Calculated properties

Q: What does transition-state theory on optB88-vdW//r²SCAN+rVV10 give for the reaction O-H* + HfCl4 → O-HfCl3* + HCl at a full inhibitor layer of butyl(dimethylamino)dimethylsilane (bound by SiMe2(nBu)(NMe2) + H* → SiC6H15* + C2H7N; 2.5 per nm²) on amorphous HfO2 with 6.7 OH per nm² (1.19 nm² cell, gas at 10 Pa) (remark: not checked against measurements; from a constrained structure, not a true saddle; one patch of a glass that a learned potential made; other bonds change too; the separated products may be too high; the top may be a constrained point on the way into the layer; with estimated vibrations)?
A: The log10 of the net rate per site in s⁻¹ at 150 °C, for this reaction in the absence of competing ones is -16.1, the log10 of the net rate per site in s⁻¹ at 250 °C, for this reaction in the absence of competing ones is -13.3 and the log10 of the net rate per site in s⁻¹ at 350 °C, for this reaction in the absence of competing ones is -11.5.

Q: What does transition-state theory on ωB97M-V//r²SCAN+rVV10 give for the reaction O-H* + Si(OH)(OtBu)3 → O-Si(OH)(OtBu)2* + tBuOH (Si(OH)(OtBu)3 = tris(tert-butoxy)(hydroxy)silane) at a full inhibitor layer of (dimethylamino)trimethylsilane (bound by SiMe3(NMe2) + H* → SiC3H9* + C2H7N; 0.7 per nm²) on SiOCH, modeled as methylated amorphous SiO2 with 2.8 Si-CH3 and 1.4 OH per nm² (1.45 nm² cell, gas at 10 Pa) (remark: not checked against measurements; one patch of a glass that a learned potential made; the slab may have a lower form; with estimated vibrations)?
A: The log10 of the net rate per site in s⁻¹ at 150 °C, for this reaction in the absence of competing ones is -16.5, the log10 of the net rate per site in s⁻¹ at 250 °C, for this reaction in the absence of competing ones is -14.1 and the log10 of the net rate per site in s⁻¹ at 350 °C, for this reaction in the absence of competing ones is -12.5.